cluster of 3 palladium atoms on hydroxylated monoclinic HfO2(-111) with 2.3 terminal OH per nm² and 2.3 bridging OH per nm², most stable structure located, not reacted with the substrate by r2SCAN+rVV10 (remark: this method missed its lab check; this method wrongly makes the bulk metal magnetic) -> energy per atom relative to the bulk metal 1.86 eV